- BiSbTe$_{3}$ in P3m1, pressure: 2 GPa: GLLB-SC computed smallest direct gap 0.361 eV
- WSeTe, freestanding sheet, -0.5% uniaxial strain along the shortest lattice vector: PBEsol lattice constant a 3.363 Å, lattice constant b 5.834 Å, mean distance to the nearest neighbour 2.585 Å, height between the outermost atoms 3.774 Å, shortest distance from W to its first shell of neighbours 2.523 Å, longest distance from W to its first shell of neighbours 2.710 Å
- B2 W$_{0.5}$Mo$_{0.5}$ in Pm$\bar{3}$m: PBE volume 16.0 Å³ per atom
- ordered Zr$_{0.5}$Ti$_{0.5}$O$_{2}$ in P2$_{1}$, -1.5% [010] uniaxial strain: LDA (remark: doubtful) electron effective mass 1.91 electron masses